First-principles data

When the (100) facet of ordered Mg₀.₂Zn₀.₈Se (No. 82) (13.5 Å thick film) is calculated with HSEsol, the computed smallest direct gap is 2.033 eV. When Ga₂NiCoIr₂FeHf (No. 24) is calculated with DFT-r2SCAN, the net spin moment is 0.51 μB per atom. When the (010) surface of Bi3SbSe6 (P21/m) (8.2 Å film) is calculated with MACE-MPA-0 (machine-learned potential), the E_surf is 0.21 J/m². We ran DD-r²SCANH on thortveitite-type yttrium disilicate and found that its computed max. energy gap near E_F is 8.354 eV and its computed highest occupied to lowest unoccupied eigenvalue gap is 8.354 eV. When the (100) facet of ordered HgS₀.₄Te₀.₆ (No. 119) (6.7 Å thick film) is calculated with DFT-HSE06 (remark: doubtful: the cell's symmetry or starting geometry may have kept it from a lower structure), the computed smallest direct gap is 0.900 eV. We ran SG4 on the (100) surface of Ir3CuZn4 (I4/mmm) (10.5 Å film) and found that its computed E_g is 0.00 eV. We ran PET-OMat-S (machine-learned potential) on a neutral Sr vacancy in Li2SrSe2 (P-3m1) (30-atom cell, from the pure elements) and found that its defect formation energy is 6.23 eV. We ran DFT (LDA) on the (10-10) surface of Y3CuAl3Ge2 (P-62m) (18.1 Å film) and found that its work function Φ is 3.20 eV. When a neutral Pt antisite on the Rh site (Pt_Rh) in InPtRh₂ (No. 123) (32-atom supercell) is calculated with r²SCAN+SOC, the DOS within ~0.4 eV of E_F is 0.839 states/eV per atom. When Fe3Pt2Ni (C2/m) is calculated with EAM (force field), the cell volume per atom is 12.0 Å3/atom. When the (100) facet of PdCs₂H₄ (No. 136) (9.2 Å thick film) is calculated with DFT-HSE06, the computed smallest direct gap is 3.962 eV. We ran DFT-PBEsol on Pt4B (R-3m) and found that its DOS within ~0.2 eV of E_F is 0.645 states/eV per atom. We ran SevenNet-l3i5 (machine-learned potential) on the (101̄0) facet of Pd₂RhY₃Mg₃ (No. 189) (6.3 Å thick film) and found that its E_surf is 0.77 J/m². We ran DFT-HSE06 on the (001) facet of ZnSc₂N (No. 63) (4.4 Å thick film) and found that its work function Φ is 2.75 eV. We ran DFT-r2SCAN on the (110) facet of InIr₄Sc₅ (No. 123) (6.6 Å thick film) and found that its mean NN distance is 2.729 angstrom, its z_max − z_min of the slab's atomic positions is 4.761 angstrom and its minimum nearest-neighbour distance is 2.651 angstrom. When a (001) film of FeCo6Ni2 (about 10 Å thick (on the ordered crystal's own axes), with Pd for the outermost Co) is calculated with DFT-HSE06, the DOS within ~0.2 eV of E_F is 0.328 states/eV per atom, the spin polarization P close to the Fermi level is -29.55 % and the maximum site-projected spin moment is 3.292 Bohr magnetons.